Calculated properties

Calculations on Nb2Pd2LiAg (Amm2) with r2SCAN+D3(BJ)-ATM yield a V/N of 15.8 Å³/atom.

With r²SCAN, we obtain for ordered K3AuSe1.5S0.5 (R3) an average electron effective mass of 0.44 m_0.

With HSE, we obtain for In4GaAs5 (Imm2) an average electron effective mass of 0.03 m_0.

Calculations on SrMg2Pd (R3m) with SevenNet-l3i5 (machine-learned potential) yield a G_Hill of 14.62 GPa, an E_VRH of 38.28 GPa, an elastic stiffness constant C11 of 59.64 GPa, an elastic stiffness constant C12 of 27.85 GPa, an elastic stiffness constant C13 of 20.81 GPa and an elastic stiffness constant C33 of 46.63 GPa.

With GGA-PBEsol, we obtain for La2Al2Se (C2/m) a computed electronic band gap of 0.00 eV.

Calculations on MgZn4Se3Te2 (R3m) with PBEsol+D3 yield a harmonic average of the effective mass of holes over crystal directions of 0.326 m_0.

Calculations on Sc2HfCu (P4/mmm) (+0.5% uniaxial strain along [001]) with GGA-PBEsol (remark: without LO-TO splitting) yield an ω_max(Γ) of 194 cm-1.

Calculations on HgN2 (C2/m) with GGA-PBEsol yield a harmonic average of the effective mass of holes over crystal directions of 0.491 m_0.

With r²SCAN, we obtain for Sr2Mg3O5 (Immm) (remark: doubtful) a harmonic average of the effective mass of holes over crystal directions of 3.328 m_0.

Calculations on RbMgRhH6 (F-43m) with MACE-MPA-0 (machine-learned potential) (remark: without LO-TO splitting) yield an ω_max(Γ) of 1878 cm-1.

With GGA-PBEsol, we obtain for Hf2ZnGa3 (R-3m) (remark: without LO-TO splitting) an ω_max(Γ) of 311 cm-1.

Calculations on Ti3VSi2 (Cmmm) with GGA-PBEsol yield an average DOS within approximately ±0.2 eV of the Fermi level of 0.756 states/eV per atom, a G_Hill of 70.59 GPa, an E_VRH of 183.8 GPa, a ħω_p (directional average) of 3.377 eV, an orientation-averaged ρλ product of 12.75 10⁻¹⁶ Ω m² and a Poisson's ratio from the Hill-averaged bulk and shear moduli of 0.302.

With rMS-RPBEl, we obtain for rutile RuO2 an average DOS within approximately ±0.2 eV of the Fermi level of 0.505 states/eV per atom.

When unstrained SrIn2O4 (tunnel structure, Pnma) is measured, the band gap is 3.6 eV. With GGA-PBEsol, we obtain for calcium ferrite-type SrIn2O4 (ε_biax = -1% in the (010) plane) a computed electronic band gap of 2.00 eV.

Calculations on chalcopyrite CuBS2 with r2SCAN+D3(BJ)-ATM yield a total (electronic + ionic) dielectric constant of 9.0.

With PET-MAD-S 1.6 (machine-learned potential), we obtain for Ti2PtPd (Cmmm) a V/N of 15.3 Å³/atom.